Calculated properties

La3Ru4Sn13 (space group Pm-3n, No. 223); r²SCAN; stiffness coefficient c11 162 GPa; stiffness coefficient c12 56.8 GPa; stiffness coefficient c44 34.3 GPa
PbCr5S8 (space group C2/m); r²SCAN; DOS at the Fermi level (SOC included) 0.21 per eV per atom
GaZrS (space group P4/nmm, No. 129); r²SCAN; mean Bader atomic volume of gallium 18.7 Å^3; mean Bader atomic volume of zirconium 13.8 Å^3; mean Bader atomic volume of sulfur 21.3 Å^3
CrFeIr2 (space group Pmmm, No. 47); r²SCAN; small-sphere absorption in water over the 400–700 nm range 7.9 μm²/μm³; small-sphere absorption in water over the 700–1350 nm range 2.6 μm²/μm³